DFT results

formula	space group	theory	result
BaGaAlO<sub>4</sub>	C2, monoclinic	r²SCAN	powder d 0.82 pm/V; largest d with pump and harmonic polarised alike 1.32 pm/V; Miller ratio 0.098 pm/V
Ca3Ga3NbSi2O14	P321	r²SCAN	powder d 0.66 pm/V; largest d with pump and harmonic polarised alike 0.96 pm/V; Miller ratio 0.050 pm/V
ordered ZnSe<sub>0.75</sub>S<sub>0.25</sub>	R3m, rhombohedral	r²SCAN	powder d 15.8 pm/V; largest d with pump and harmonic polarised alike 22.5 pm/V; Miller ratio 0.115 pm/V
ordered Sc<sub>0.125</sub>Ga<sub>0.875</sub>N	Cm, monoclinic	r²SCAN	powder d 5.28 pm/V; largest d with pump and harmonic polarised alike 8.06 pm/V; Miller ratio 0.054 pm/V
SrSn<sub>3</sub>O<sub>4</sub>	P-62c, hexagonal	r²SCAN	powder d 4.06 pm/V; largest d with pump and harmonic polarised alike 5.89 pm/V; Miller ratio 0.037 pm/V
FeTa2S6	Cm	r²SCAN	powder d 52.9 pm/V; largest d with pump and harmonic polarised alike 76.6 pm/V; Miller ratio 0.043 pm/V
CaMg(AsO<sub>4</sub>)F	C2/c, monoclinic	r²SCAN	powder d 0.00 pm/V; largest d with pump and harmonic polarised alike 0.00 pm/V
LaScGe2O7	C2	r²SCAN	powder d 0.88 pm/V; largest d with pump and harmonic polarised alike 1.50 pm/V; Miller ratio 0.052 pm/V